First-principles data

tetragonal SrCaCu₂O₄ (P4/mmm, tetragonal), neutral Ca antisite on the Sr site (CaSr), 32-atom cell, from the pure elements by MACE-MPA-0 (machine-learned potential) → formation energy -0.17 eV